Calculations on CaFe2SiO6 [C2, no. 5] with DFT-r2SCAN yield a volume of 11 Å³ per atom.
With r2SCAN+U, we obtain for RbFeCrF6 [I-4m2, no. 119] a largest atomic moment of 3.46 μB, a magnetisation of 0.63 T and a lead of parallel spins over the best other order of 5 meV per magnetic atom.